Simulation summary

In5Ga in C2/m
functional: SevenNet-l3i5 (machine-learned potential)
formation enthalpy: 0.02 eV atom⁻¹

In3AlP3Sb in Pmm2, under biaxial strain of +2% in the (100) plane
functional: HSE
length of lattice vector a: 4.175 angstrom
b: 8.547 angstrom
unit-cell edge length c: 6.086 angstrom
theoretical density: 4.482 g cm⁻³
mean nearest-neighbour (NN) spacing: 2.527 angstrom
shortest center-to-vertex distance in the In coordination polyhedron: 2.566 angstrom

AgTlSnF6 in P312
functional: HSE
calculated band gap: 4.64 eV

In4GaN2Sb3 in R3m
functional: GGA-PBEsol
mean atomic volume: 24.8 Å^3/atom